First-principles data

SrCaCu2As2 (P-3m1)
functional: HSE06
calculated Eg^dir: 1.029 eV

lithium tetrachlorogallate (I-4), under 1 GPa pressure
functional: HSE06
calculated Eg^dir: 6.304 eV

C6H4BCl3N2Se (C2/m), at 3 GPa
functional: HISS
calculated Eg^dir: 2.207 eV

CdZn4S2Se3 (R3m)
functional: HSE06
calculated Eg^dir: 2.356 eV